GaAlAs2 (P-4m2) with Mg on 6.25% of the Ga sites (6.8×10²⁰ cm⁻³), ordered alloy, periodic array of neutral dopants, at the undoped r2SCAN lattice, no spin-orbit coupling by TASK on r²SCAN geometries (remark: not checked against measurements) => number of valence-band holes per acceptor 1
AlP (F-43m) with Mg on 6.25% of the Al sites (1.5×10²¹ cm⁻³), periodic array of neutral dopants, at the undoped r2SCAN lattice, no spin-orbit coupling by HSE06 on r²SCAN geometries (remark: not checked against measurements) => number of valence-band holes per acceptor 1, calculated undoped host band gap 2.284 eV
γ-InSe (R3m) with P on 6.25% of the Se sites (1.1×10²¹ cm⁻³), bulk layered crystal, periodic array of neutral dopants, site beside 3 In (in its layer's lower half, along z), at the undoped r2SCAN+rVV10 lattice, site symmetry 3m, no spin-orbit coupling by TASK on r²SCAN+rVV10 geometries (remark: not checked against measurements; another form is close in energy, and other methods may prefer it) => number of valence-band holes per acceptor 1
GaAlAs2 (P-4m2) with Zn on 6.25% of the Al sites (6.8×10²⁰ cm⁻³), ordered alloy, periodic array of neutral dopants, at the undoped r2SCAN lattice, no spin-orbit coupling by r²SCAN (remark: not checked against measurements) => number of valence-band holes per acceptor 1